Relaxed structures from a DFT study of an O vacancy near the interface of Al2O3 on Ga-terminated GaAs(001)

They can include metastable forms and reference structures, such as a clean host or a free molecule. Learned potentials proposed many of the starting structures, and made any amorphous part.

A periodic cell (Al56As48Ga56H2O94), relaxed in r2SCAN:
256
Lattice="11.3358 0 0 0 11.3358 0 -0.0466 0.1965 31.2178" pbc="T T T"
Ga 5.764 5.736 0.028
Ga 8.684 8.697 0.201
Ga 8.172 2.694 0.286
O 1.722 4.067 0.265
Ga 2.589 8.81 0.259
Ga 0.182 11.277 0.331
Ga 5.274 0.474 0.507
Ga 2.933 2.961 1.009
As 9.814 4.288 1.386
As 1.274 7.146 1.49
As 7.064 7.302 1.51
As 4.114 10.058 1.722
As 9.932 10.085 1.74
As 4.466 4.56 1.843
As 1.39 1.37 1.917
As 6.972 1.44 1.906
Ga 8.455 5.759 2.907
Ga 11.246 2.982 2.989
Ga 2.754 5.826 3.019
Ga 5.645 8.632 3.031
Ga 11.313 8.546 3.058
Ga 8.474 0.042 3.218
Ga 2.801 0.028 3.309
Ga 5.699 3.033 3.272
As 1.354 4.367 4.445
As 9.861 7.134 4.444
As 9.869 1.578 4.509
As 4.18 7.241 4.467
As 4.228 1.547 4.592
As 7.143 4.448 4.562
As 1.339 9.935 4.59
As 7.019 9.979 4.563
Ga 11.274 0.111 5.916
Ga 2.752 2.959 5.931
Ga 5.605 5.816 5.894
Ga 11.29 5.767 5.896
Ga 8.461 8.539 5.92
Ga 5.641 0.116 5.981
Ga 8.488 2.969 5.967
Ga 2.803 8.587 5.98
As 4.202 4.378 7.323
As 9.866 10.008 7.323
As 1.355 1.513 7.353
As 7.058 1.547 7.371
As 9.898 4.368 7.373
As 1.363 7.17 7.359
As 7.02 7.177 7.367
As 4.206 10.029 7.377
Ga 8.471 0.094 8.75
Ga 2.776 0.097 8.782
Ga 11.278 2.924 8.777
Ga 5.604 2.954 8.762
Ga 2.796 5.774 8.762
Ga 8.442 5.753 8.776
Ga 5.62 8.612 8.785
Ga 11.289 8.613 8.766
As 1.376 4.346 10.149
As 4.203 1.516 10.18
As 9.865 1.492 10.202
As 7.022 4.345 10.213
As 4.186 7.205 10.201
As 9.849 7.197 10.173
As 1.367 10.014 10.223
As 7.056 10.033 10.171
Ga 11.3 5.775 11.538
Ga 5.641 0.096 11.585
Ga 11.291 0.104 11.645
Ga 2.756 2.924 11.565
Ga 8.41 2.872 11.619
Ga 5.612 5.801 11.61
Ga 8.441 8.614 11.603
Ga 2.78 8.599 11.671
As 9.897 4.324 12.915
As 4.15 4.355 12.947
As 1.38 1.544 13.047
As 1.329 7.134 13.044
As 6.989 7.262 13.04
As 4.26 10.043 13.037
As 9.878 9.985 13.047
As 6.995 1.465 13.096
Ga 8.486 5.766 14.235
Ga 2.883 0.167 14.424
Ga 5.489 2.952 14.392
Ga 11.272 2.99 14.43
Ga 2.772 5.704 14.437
Ga 11.306 8.593 14.488
Ga 8.431 11.321 14.49
Ga 5.548 8.614 14.59
As 6.991 4.445 15.571
As 9.866 1.498 15.797
As 9.831 7.049 15.817
As 1.58 9.972 15.769
As 1.353 4.317 15.949
As 4.006 7.185 15.892
As 4.119 1.648 15.98
As 7.085 9.958 16.085
Ga 8.213 2.895 16.887
Ga 0.216 0.192 16.961
Ga 5.624 5.815 17.042
Ga 5.805 0.396 17.216
Ga 0.154 5.977 17.314
Ga 8.206 8.024 17.339
Ga 2.377 2.718 17.583
Ga 2.65 8.568 17.659
O 6.979 1.784 17.889
O 0.902 7.677 17.897
O 6.67 7.154 17.956
H 5.039 4.753 18.052
O 1.283 1.237 18.178
O 11.157 10.41 18.421
O 8.69 3.701 18.456
O 4.312 8.386 18.649
O 4.784 11.219 18.687
Al 11.105 8.702 18.804
O 11.241 5.09 18.924
O 9.425 8.009 18.862
O 2.819 3.882 18.983
O 2.307 9.977 19.207
Al 7.535 2.438 19.498
Al 5.822 7.616 19.539
Al 1.112 11.29 19.538
Al 10.019 3.874 19.672
Al 4.002 9.748 19.779
Al 5.205 0.782 20.102
O 6.381 3.78 20.094
Al 4.382 4.042 20.061
Al 1.378 4.748 20.107
O 4.922 6.066 20.231
O 6.915 0.752 20.324
O 9.124 2.303 20.306
O 0.332 3.166 20.336
O 1.871 6.599 20.274
O 7.344 6.904 20.412
O 6.072 9.299 20.452
Al 8.88 7.691 20.579
O -0.02 8.597 20.585
O 4.345 2.226 20.683
Al 7.231 5.194 20.827
O 10.888 11.283 20.773
O 9.042 4.897 20.876
O 1.851 0.873 20.988
Al 3.457 6.705 21.024
O 8.735 9.369 21.124
O 3.07 4.65 21.246
O 3.811 8.454 21.164
Al 7.328 10.501 21.21
O 4.277 11.011 21.183
Al 9.725 1.124 21.353
Al 0.567 7.068 21.406
Al 0.888 2.196 21.649
Al 10.408 9.799 21.587
O 0.315 5.283 21.66
Al 3.379 1.182 21.816
O 9.89 7.13 22.047
O 8.558 0.251 22.243
Al 5.011 9.285 22.235
Al 9.995 5.255 22.396
O 10.761 1.848 22.616
O 6.764 5.212 22.554
O 2.165 2.719 22.796
O 3.534 6.551 22.901
O 6.462 10.331 22.852
Al 2.956 4.466 22.99
O 1.044 7.678 23.018
O 6.024 7.875 23.035
O 6.666 2.119 23.284
O 9.015 3.854 23.345
Al 5.375 6.197 23.309
O 10.745 9.682 23.324
O 3.976 0.838 23.458
Al 7.229 3.801 23.546
O 4.611 4.364 23.574
O 3.717 9.401 23.604
Al 7.651 0.344 23.77
Al 10.642 7.617 23.828
Al 2.642 7.918 23.78
Al 9.832 2.441 24.005
O 10.628 5.821 24.033
Al 7.127 8.857 24.088
O 1.479 0.678 24.272
Al 5.324 1.599 24.275
O 2.007 4.428 24.513
Al 0.37 10.658 24.475
Al 3.069 10.884 24.458
Al 1.526 2.554 24.597
O 8.233 10.185 24.581
O 8.762 7.803 24.685
O 8.743 1.4 24.86
O 11.149 3.069 24.962
O 1.753 9.686 25.03
O 5.256 6.274 25.078
O 6.406 0.488 25.222
O 6.778 4.21 25.205
Al 4.965 4.433 25.332
Al 10.825 4.783 25.399
O 4.648 2.637 25.504
O 2.321 7.181 25.465
Al 9.468 9.376 25.516
O 11.012 8.164 25.575
O 6.095 8.935 25.628
O 10.597 10.771 25.824
Al 2.188 5.456 25.946
O 3.975 11.374 25.943
Al 1.325 8.458 26.243
O 9.363 5.115 26.337
Al 5.839 7.315 26.346
Al 7.771 1.149 26.439
O 2.017 2.299 26.363
Al 5.64 10.505 26.382
Al 8.951 7.091 26.509
Al 3.685 1.706 26.602
O 3.698 4.827 26.581
O 0.608 5.222 26.716
Al 7.584 4.577 26.77
O 7.323 6.49 26.816
O 7.85 2.78 27.09
O 8.86 8.895 27.105
Al 10.536 11.085 27.553
O 6.671 11.469 27.624
O 4.641 7.174 27.657
O 9.073 0.688 27.777
Al 0.855 2.293 27.771
O 2.093 8.982 27.773
O 4.825 9.808 27.859
O 0.703 0.547 28.011
O 10.661 3.154 27.987
O 6.005 4.632 27.97
O 9.937 6.905 27.999
Al 10.398 5.165 28.111
Al 4.394 5.44 28.113
O 4.347 1.672 28.211
Al 9.003 2.629 28.442
Al 3.747 8.513 28.422
O 11.009 9.689 28.498
O 8.622 4.512 28.74
Al 9.651 8.541 28.784
Al 4.837 11.302 28.776
Al 1.42 10.345 28.925
O 1.868 2.837 29.106
O 3.1 5.334 29.187
Al 7.691 11.434 29.244
O 3.026 11.28 29.282
Al 6.998 4.877 29.409
Al 3.14 1.711 29.545
O 0.124 5.347 29.572
O 8.434 9.827 29.719
Al 1.719 4.555 29.816
O 8.32 1.793 29.888
O 3.549 8.432 30.103
O 6.009 11.435 30.093
H 10.844 0.964 30.389
O 9.794 7.719 30.479
O 1.192 10.128 30.706
O 6.877 4.098 30.927
O 3.95 1.965 31.058
Ga 10.873 6.255 31.156

A periodic cell (Al56As48Ga56H2O94, charge +2), relaxed in r2SCAN:
256
Lattice="11.3358 0 0 0 11.3358 0 -0.0466 0.1965 31.2178" pbc="T T T"
O 1.768 4.03 0.242
Ga 8.777 8.598 0.171
Ga 2.655 8.828 0.253
Ga 0.178 11.238 0.337
Ga 5.4 0.486 0.414
Ga 8.216 3.065 0.533
Ga 5.896 5.553 0.848
Ga 2.915 2.858 0.965
As 9.953 4.426 1.506
As 1.345 7.157 1.489
As 7.149 7.392 1.628
As 9.925 10.041 1.733
As 4.189 10.111 1.678
As 1.385 1.321 1.928
As 7.012 1.513 1.866
As 4.315 4.372 2.115
Ga 11.298 2.952 3.066
Ga 8.546 5.791 3.057
Ga 2.695 5.874 3.14
Ga 0.015 8.54 3.065
Ga 5.623 8.706 3.1
Ga 8.499 0.062 3.202
Ga 2.846 11.354 3.311
Ga 5.732 2.909 3.441
As 9.887 1.563 4.53
As 1.351 4.363 4.522
As 9.913 7.187 4.521
As 4.205 7.253 4.502
As 7.174 4.431 4.606
As 1.375 9.93 4.588
As 7.045 10.023 4.581
As 4.215 1.49 4.686
Ga 11.306 0.098 5.94
Ga 5.63 5.816 5.94
Ga 2.766 2.96 6.006
Ga 8.515 2.951 6.021
Ga 11.292 5.759 5.981
Ga 2.81 8.588 6.022
Ga 8.476 8.58 5.971
Ga 5.655 0.09 6.065
As 1.361 1.505 7.386
As 7.073 1.544 7.408
As 4.224 4.384 7.355
As 9.902 4.357 7.421
As 1.379 7.171 7.395
As 7.039 7.189 7.387
As 4.212 10.007 7.423
As 9.892 10.023 7.354
Ga 2.784 0.092 8.824
Ga 8.489 0.097 8.793
Ga 11.288 2.914 8.824
Ga 5.619 2.955 8.804
Ga 2.81 5.774 8.803
Ga 8.446 5.756 8.816
Ga 5.63 8.598 8.832
Ga 11.3 8.614 8.807
As 4.211 1.515 10.201
As 9.873 1.492 10.236
As 1.387 4.344 10.17
As 7.029 4.349 10.239
As 4.195 7.2 10.232
As 9.857 7.198 10.194
As 7.067 10.03 10.19
As 1.375 10.014 10.25
Ga 5.648 0.092 11.607
Ga 2.761 2.92 11.59
Ga 8.414 2.873 11.649
Ga 5.616 5.796 11.644
Ga 11.307 5.773 11.56
Ga 8.446 8.612 11.63
Ga 11.297 0.101 11.677
Ga 2.786 8.597 11.702
As 9.9 4.325 12.927
As 4.152 4.351 12.962
As 1.382 1.543 13.062
As 6.996 1.464 13.108
As 1.332 7.132 13.056
As 6.991 7.263 13.055
As 4.265 10.042 13.051
As 9.881 9.984 13.062
Ga 8.486 5.764 14.246
Ga 2.885 0.165 14.436
Ga 5.486 2.947 14.405
Ga 11.271 2.99 14.442
Ga 2.77 5.698 14.449
Ga 11.307 8.591 14.5
Ga 8.432 11.32 14.501
Ga 5.549 8.613 14.606
As 6.987 4.443 15.572
As 9.861 1.501 15.8
As 9.829 7.05 15.816
As 1.579 9.97 15.771
As 4.005 7.179 15.894
As 4.113 1.647 15.985
As 1.348 4.319 15.953
As 7.088 9.957 16.088
Ga 8.204 2.894 16.887
Ga 0.209 0.193 16.953
Ga 5.622 5.808 17.044
Ga 5.8 0.391 17.208
Ga 0.145 5.981 17.309
Ga 8.207 8.023 17.336
Ga 2.365 2.716 17.58
Ga 2.64 8.552 17.648
O 6.963 1.787 17.887
O 6.669 7.152 17.948
O 0.894 7.678 17.894
H 5.035 4.748 18.061
O 1.274 1.237 18.172
O 11.142 10.415 18.414
O 8.67 3.71 18.456
O 4.294 8.362 18.654
O 4.773 11.195 18.672
Al 11.103 8.709 18.8
O 11.227 5.098 18.919
O 9.426 8.01 18.857
O 2.806 3.88 18.981
O 2.289 9.973 19.203
Al 7.521 2.447 19.491
Al 5.824 7.612 19.526
Al 1.094 11.286 19.524
Al 10.002 3.886 19.667
Al 3.98 9.733 19.764
Al 4.381 4.031 20.043
Al 5.201 0.766 20.075
O 6.369 3.78 20.102
Al 1.368 4.751 20.088
O 4.942 6.068 20.237
O 6.908 0.738 20.308
O 9.103 2.319 20.309
O 0.312 3.177 20.331
O 1.878 6.598 20.255
O 7.343 6.912 20.409
O 6.054 9.288 20.442
Al 8.883 7.688 20.568
O -0.022 8.612 20.587
O 4.336 2.208 20.657
Al 7.217 5.204 20.821
O 10.874 11.283 20.769
O 9.036 4.916 20.877
O 1.824 0.878 20.974
Al 3.462 6.69 21.002
O 8.728 9.362 21.121
O 3.087 4.652 21.236
O 3.784 8.445 21.174
Al 7.32 10.485 21.168
O 4.268 10.997 21.171
Al 9.71 1.125 21.331
Al 0.584 7.087 21.387
Al 0.864 2.202 21.637
O 0.325 5.304 21.649
Al 10.396 9.807 21.597
Al 3.359 1.16 21.763
O 9.891 7.154 22.047
O 8.55 0.239 22.216
Al 4.993 9.291 22.21
Al 10.007 5.29 22.381
O 10.736 1.849 22.604
O 6.761 5.23 22.564
O 2.123 2.746 22.79
O 6.453 10.33 22.82
O 3.54 6.521 22.901
Al 2.954 4.461 22.976
O 1.053 7.719 23.002
O 6.004 7.882 23.021
O 6.664 2.176 23.213
Al 5.376 6.204 23.286
O 3.914 0.866 23.428
O 9.033 3.9 23.355
O 10.708 9.706 23.362
Al 7.253 3.835 23.55
O 4.61 4.301 23.576
O 3.688 9.409 23.602
Al 7.598 0.339 23.694
Al 2.656 7.903 23.744
Al 10.649 7.665 23.807
Al 9.825 2.464 23.981
O 10.677 5.867 24.009
Al 5.267 1.704 24.139
Al 7.125 8.859 24.052
O 1.435 0.687 24.265
Al 3.02 10.888 24.432
O 2.018 4.435 24.523
Al 0.314 10.69 24.539
Al 1.521 2.545 24.572
O 8.175 10.222 24.598
O 8.754 7.838 24.665
O 8.683 1.436 24.812
O 11.155 3.065 24.945
O 6.293 0.538 25.088
O 5.269 6.238 25.061
O 1.711 9.736 25.08
O 6.811 4.165 25.256
Al 4.988 4.413 25.322
Al 10.904 4.797 25.335
O 4.668 2.621 25.509
O 2.336 7.192 25.457
Al 9.424 9.416 25.522
O 10.995 8.199 25.577
O 6.076 8.901 25.586
Al 2.235 5.462 25.94
O 10.513 10.844 25.908
O 3.942 11.324 25.923
Al 7.575 1.248 26.228
O 9.43 5.128 26.24
Al 1.321 8.459 26.232
O 2.04 2.266 26.341
Al 5.878 7.284 26.314
Al 5.608 10.483 26.274
Al 8.999 7.079 26.446
Al 3.699 1.651 26.558
O 3.741 4.817 26.607
O 0.654 5.201 26.713
Al 7.711 4.607 26.788
O 7.362 6.465 26.774
O 7.893 2.711 27.124
O 8.861 8.883 27.112
O 6.879 11.31 27.352
Al 0.904 2.257 27.747
O 4.716 7.136 27.676
Al 10.517 11.09 27.669
O 2.11 8.947 27.783
O 4.855 9.797 27.82
O 10.029 6.891 27.922
O 0.728 0.518 28.047
O 10.711 3.092 27.971
Al 10.475 5.155 28.043
Al 4.463 5.396 28.126
O 4.385 1.564 28.17
O 6.049 4.581 28.18
O 9.132 0.658 28.345
Al 3.777 8.473 28.384
Al 9.083 2.551 28.457
O 8.705 4.588 28.538
O 11.016 9.654 28.536
Al 9.698 8.445 28.747
Al 4.717 11.201 28.819
Al 1.417 10.297 28.939
Al 7.651 11.012 28.957
O 1.939 2.853 29.053
O 3.255 5.32 29.3
O 2.998 11.282 29.344
Al 7.222 4.19 29.408
Al 3.186 1.725 29.508
O 0.203 5.329 29.537
O 8.374 9.55 29.662
Al 1.805 4.552 29.797
O 8.047 2.629 29.942
O 6.101 11.382 29.927
O 3.625 8.514 30.074
H 10.813 0.975 30.443
O 9.887 7.645 30.463
O 1.197 10.093 30.725
O 4.051 1.99 30.994
O 6.901 4.647 31.049
Ga 10.998 6.243 31.127

A periodic cell (Al56As48Ga56H2O94, charge +1, net moment 1 μB), relaxed in r2SCAN:
256
Lattice="11.3358 0 0 0 11.3358 0 -0.0466 0.1965 31.2178" pbc="T T T"
Ga 8.711 8.713 0.166
Ga 2.591 8.805 0.237
Ga 8.185 2.712 0.309
O 1.723 4.048 0.275
Ga 0.166 11.252 0.315
Ga 5.818 5.548 0.373
Ga 5.266 0.459 0.5
Ga 2.888 2.892 1.008
As 9.835 4.288 1.372
As 1.274 7.148 1.483
As 7.106 7.308 1.514
As 4.105 10.045 1.711
As 9.924 10.069 1.745
As 1.356 1.322 1.926
As 6.958 1.439 1.895
As 4.381 4.449 1.975
Ga 8.481 5.721 2.93
Ga 11.233 2.951 3.001
Ga 5.611 8.618 3.033
Ga 2.699 5.837 3.062
Ga 11.306 8.529 3.064
Ga 8.463 0.034 3.215
Ga 2.79 11.33 3.315
Ga 5.705 2.955 3.354
As 9.854 1.558 4.515
As 1.329 4.341 4.459
As 9.858 7.121 4.452
As 4.17 7.223 4.475
As 4.203 1.497 4.625
As 7.143 4.428 4.574
As 1.328 9.912 4.598
As 7.009 9.958 4.55
Ga 11.264 0.09 5.926
Ga 11.272 5.741 5.919
Ga 5.598 5.797 5.909
Ga 8.447 8.525 5.927
Ga 5.629 0.074 6.004
Ga 2.738 2.939 5.952
Ga 8.481 2.945 5.988
Ga 2.789 8.568 5.996
As 4.193 4.359 7.327
As 9.854 9.99 7.325
As 1.34 1.493 7.362
As 7.046 1.521 7.374
As 9.885 4.346 7.388
As 1.351 7.148 7.365
As 7.01 7.163 7.371
As 4.193 9.999 7.393
Ga 2.765 0.079 8.795
Ga 8.461 0.074 8.761
Ga 5.593 2.933 8.771
Ga 11.268 2.904 8.794
Ga 8.429 5.737 8.789
Ga 2.786 5.755 8.773
Ga 5.61 8.588 8.802
Ga 11.276 8.595 8.775
As 4.191 1.499 10.185
As 9.853 1.474 10.208
As 1.366 4.329 10.155
As 7.01 4.327 10.215
As 4.175 7.185 10.208
As 9.838 7.181 10.178
As 1.355 9.997 10.226
As 7.045 10.016 10.176
Ga 11.29 5.761 11.545
Ga 5.631 0.08 11.592
Ga 2.746 2.909 11.573
Ga 8.399 2.857 11.625
Ga 5.601 5.783 11.619
Ga 8.431 8.598 11.611
Ga 11.281 0.088 11.652
Ga 2.769 8.583 11.678
As 9.884 4.311 12.915
As 1.369 1.53 13.049
As 4.14 4.34 12.951
As 1.319 7.121 13.046
As 6.978 7.248 13.043
As 4.249 10.028 13.039
As 9.868 9.971 13.049
As 6.985 1.452 13.097
Ga 8.476 5.753 14.239
Ga 2.875 0.155 14.426
Ga 5.479 2.939 14.396
Ga 11.261 2.978 14.43
Ga 2.763 5.692 14.442
Ga 11.298 8.582 14.492
Ga 8.422 11.309 14.491
Ga 5.538 8.602 14.594
As 6.98 4.434 15.573
As 9.856 1.488 15.795
As 9.822 7.039 15.815
As 1.571 9.963 15.769
As 1.34 4.309 15.947
As 3.997 7.172 15.895
As 4.11 1.637 15.979
As 7.077 9.949 16.083
Ga 8.206 2.886 16.886
Ga 0.208 0.187 16.958
Ga 5.618 5.807 17.048
Ga 5.799 0.389 17.214
Ga 0.147 5.974 17.31
Ga 8.202 8.02 17.336
Ga 2.369 2.712 17.576
Ga 2.645 8.56 17.655
O 6.969 1.779 17.891
O 0.895 7.674 17.892
O 6.666 7.149 17.954
H 5.035 4.746 18.065
O 1.276 1.235 18.173
O 11.149 10.411 18.422
O 8.685 3.694 18.454
O 4.308 8.382 18.651
O 4.781 11.21 18.687
Al 11.101 8.703 18.799
O 11.235 5.092 18.923
O 9.42 8.013 18.858
O 2.813 3.877 18.974
O 2.299 9.975 19.202
Al 7.532 2.438 19.496
Al 5.824 7.619 19.536
Al 1.107 11.289 19.532
Al 10.014 3.874 19.669
Al 3.991 9.748 19.773
Al 4.38 4.037 20.046
Al 5.206 0.778 20.096
O 6.379 3.78 20.094
Al 1.376 4.747 20.095
O 4.93 6.073 20.235
O 6.916 0.749 20.327
O 9.118 2.308 20.312
O 0.326 3.167 20.332
O 1.869 6.6 20.263
O 7.346 6.91 20.409
O 6.068 9.298 20.461
Al 8.881 7.697 20.575
O -0.025 8.598 20.582
O 4.344 2.223 20.674
Al 7.228 5.2 20.816
O 10.886 11.286 20.775
O 9.04 4.899 20.874
O 1.849 0.873 20.984
Al 3.456 6.708 21.008
O 8.733 9.372 21.129
O 3.07 4.652 21.228
O 3.797 8.459 21.166
Al 7.327 10.504 21.21
O 4.277 11.009 21.182
Al 9.723 1.126 21.351
Al 0.569 7.071 21.397
Al 0.885 2.196 21.641
Al 10.407 9.802 21.585
O 0.32 5.285 21.662
Al 3.378 1.18 21.804
O 9.89 7.134 22.047
O 8.56 0.256 22.25
Al 5.007 9.294 22.222
Al 9.996 5.263 22.389
O 6.764 5.218 22.548
O 10.76 1.849 22.617
O 2.159 2.728 22.788
O 3.531 6.548 22.89
O 6.462 10.336 22.856
Al 2.948 4.472 22.968
O 1.044 7.686 23.011
O 6.02 7.882 23.032
O 6.669 2.121 23.276
Al 5.373 6.205 23.288
O 10.738 9.685 23.328
O 9.016 3.863 23.35
O 3.971 0.844 23.452
Al 7.229 3.803 23.526
O 4.606 4.36 23.549
O 3.716 9.406 23.602
Al 7.651 0.356 23.771
Al 10.643 7.627 23.816
Al 2.647 7.921 23.758
Al 9.835 2.447 24
O 10.629 5.83 24.032
Al 7.124 8.874 24.072
O 1.479 0.687 24.268
Al 5.321 1.607 24.259
O 2.014 4.434 24.505
Al 0.365 10.671 24.468
Al 3.067 10.888 24.451
Al 1.529 2.556 24.583
O 8.225 10.2 24.59
O 8.764 7.814 24.678
O 8.738 1.423 24.872
O 11.154 3.073 24.959
O 1.747 9.701 25.027
O 5.25 6.27 25.066
O 6.403 0.509 25.224
O 6.763 4.204 25.193
Al 4.946 4.434 25.298
Al 10.832 4.785 25.386
O 4.646 2.644 25.493
O 2.329 7.191 25.455
Al 9.468 9.388 25.506
O 11.01 8.167 25.575
O 6.098 8.939 25.62
O 10.591 10.787 25.821
Al 2.192 5.469 25.923
O 3.977 11.374 25.939
Al 1.327 8.467 26.227
O 9.371 5.108 26.337
Al 5.844 7.318 26.325
Al 7.764 1.184 26.439
O 2.028 2.306 26.353
Al 5.649 10.514 26.366
Al 8.969 7.1 26.489
Al 3.691 1.705 26.589
O 3.7 4.832 26.583
Al 7.599 4.597 26.713
O 0.617 5.231 26.709
O 7.335 6.488 26.791
O 7.856 2.819 27.115
O 8.863 8.897 27.099
Al 10.541 11.106 27.548
O 6.681 11.489 27.623
O 4.657 7.175 27.657
O 9.083 0.725 27.799
Al 0.879 2.301 27.76
O 2.102 8.989 27.759
O 4.845 9.813 27.85
O 0.713 0.559 28.011
O 10.691 3.163 27.979
O 6.038 4.692 28.049
O 9.954 6.904 27.983
Al 10.457 5.174 28.099
Al 4.399 5.444 28.096
O 4.363 1.682 28.198
Al 9.04 2.636 28.444
Al 3.756 8.527 28.404
O 11.016 9.702 28.484
O 8.715 4.511 28.811
Al 9.67 8.544 28.756
Al 4.853 11.311 28.76
Al 1.431 10.351 28.907
O 1.892 2.851 29.095
Al 7.694 11.455 29.24
O 3.216 5.293 29.279
O 3.039 11.286 29.269
Al 7.11 4.859 29.403
Al 3.157 1.716 29.529
O 0.194 5.378 29.555
O 8.444 9.848 29.709
Al 1.772 4.557 29.831
O 8.294 1.848 29.896
O 3.545 8.429 30.082
O 6.014 11.445 30.088
H 10.813 0.948 30.387
O 9.803 7.72 30.453
O 1.195 10.126 30.688
O 6.867 4.213 30.97
O 3.95 1.964 31.055
Ga 10.9 6.264 31.133
